According to DFT-HSE06, Ge on Si's site with added H near the interface of amorphous SiO2 on amorphous InGaZnO4 (model 2) (2.5 Å into the amorphous SiO2 from interface 1) (remark: one site in one model; not checked against measurements) has an energy of reaction for passivation, atoms referenced to H2 molecules, Fermi energy at midgap of a-InGaZnO4 (negative = exothermic) of -1.48 eV.